Calculated properties

PBEsol predicts that a single Na adatom on the Hf(0001) surface has a nearest Hf neighbor distance in the transition-state geometry of the most favorable hop of 3.33 Å, a perpendicular height at the transition state for the most favourable hop, referenced to the clean surface's highest atom of 2.89 Å and an abs(μ$_{spin}$) on the adatom (Hirshfeld, easiest-hop saddle) of 0.00 μB.